Calculated properties

Q: What does DFT-r2SCAN give for triclinic MgCdHg2Se4 (magnesium cadmium mercury selenide) in P-1 (remark: doubtful: it includes the strain energy of another functional's geometry)?
A: The energy relative to the composition-weighted average of MgHgSe2 and CdHgSe2 in their C2/c forms is 1.525 meV/atom.